Formula; Method; Remark; log10 of the desorption rate constant in s⁻¹ at 200 °C; log10 of the desorption rate constant in s⁻¹ at 300 °C; log10 of the desorption rate constant in s⁻¹ at 400 °C
Al/Co-terminated CoAl(110) with adsorbed CO; detailed balance with unit sticking on RPBE//rev-vdW-DF2; the same calculation in rev-vdW-DF2 missed its lab check on binding energies; -3.6; -0.3; 2.1
SiO_ads on molybdenum (321); detailed balance with unit sticking on optB88-vdW//rev-vdW-DF2; the same calculation in rev-vdW-DF2 missed its lab check on binding energies; -28.7; -20.8; -15.3
CO_ads on rhodium (111); detailed balance with unit sticking on optB88-vdW//rev-vdW-DF2; the same calculation in rev-vdW-DF2 missed its lab check on binding energies; -4.6; -1.0; 1.5
WH2Cp2 adsorbed on W(110); detailed balance with unit sticking on r2SCAN+rVV10//rev-vdW-DF2; "the same calculation in rev-vdW-DF2 missed its lab check on binding energies; some starts fell apart, so it may be short-lived"; -41.6; -31.2; -24.0
adsorbed NbCl₄ on Si-terminated NbSi₂(101̄2); detailed balance with unit sticking on RPBE//rev-vdW-DF2; the same calculation in rev-vdW-DF2 missed its lab check on binding energies; 6.2; 8.4; 9.8
Al(C₂H₅)₃ adsorbed on θ-CuAl₂(001) with Al termination; detailed balance with unit sticking on optB88-vdW//rev-vdW-DF2; the same calculation in rev-vdW-DF2 missed its lab check on binding energies; 4.8; 7.1; 8.6
CH₃CHCH₂ adsorbed on Si-terminated t-MoSi₂(112); detailed balance with unit sticking on r2SCAN+rVV10//rev-vdW-DF2; the same calculation in rev-vdW-DF2 missed its lab check on binding energies; 3.2; 5.7; 7.5
BH2N(C(CH3)(NCH3))(CH3) adsorbed on Cu(111); detailed balance with unit sticking on optB88-vdW//rev-vdW-DF2; the same calculation in rev-vdW-DF2 missed its lab check on binding energies; 6.8; 8.9; 10.4
C₂H₂_ads on platinum (111); detailed balance with unit sticking on RPBE//rev-vdW-DF2; the same calculation in rev-vdW-DF2 missed its lab check on binding energies; -2.5; 0.9; 3.3
adsorbed CoCl₂ on Si-terminated CoSi₂(111); detailed balance with unit sticking on optB88-vdW//rev-vdW-DF2; the same calculation in rev-vdW-DF2 missed its lab check on binding energies; -17.6; -11.5; -7.3
SiCl₂/TiSi(210) (Si termination, lattice parameters b < c < a); detailed balance with unit sticking on RPBE//rev-vdW-DF2; the same calculation in rev-vdW-DF2 missed its lab check on binding energies; 2.3; 4.8; 6.5
Ni/Si-terminated NiSi(111) with adsorbed HI; detailed balance with unit sticking on r2SCAN+rVV10//rev-vdW-DF2; "the same calculation in rev-vdW-DF2 missed its lab check on binding energies; some starts fell apart, so it may be short-lived"; 10.6; 11.2; 11.6
adsorbed NH₃ on Si-terminated NiSi₂(111); detailed balance with unit sticking on rev-vdW-DF2; this method missed its lab check on binding energies; 8.1; 9.3; 10.1
SiF₃I* on mixed Ru/Si-terminated RuSi(110) (CsCl structure); detailed balance with unit sticking on rev-vdW-DF2; this method missed its lab check on binding energies; 11.3; 12.0; 12.5
H₂O_ads on ruthenium (101̄5); detailed balance with unit sticking on RPBE//rev-vdW-DF2; the same calculation in rev-vdW-DF2 missed its lab check on binding energies; 11.2; 11.8; 12.2
cyclo[CH2CH2CH2CH2CHCH] adsorbed on Al-terminated γ-TiAl(110); detailed balance with unit sticking on optB88-vdW//rev-vdW-DF2; the same calculation in rev-vdW-DF2 missed its lab check on binding energies; 9.7; 10.7; 11.4